Calculated properties

triclinic Sc4ZrO (scandium zirconium oxide) in P-1, neutral helium interstitial, 36-atom cell, from the pure elements by r2SCAN -> defect formation energy 2.04 eV
orthorhombic ZrCuGe (zirconium copper germanide) in Pnma, (001)-oriented surface, 3.7 Å film by HSE06 -> computed electronic band gap 0.00 eV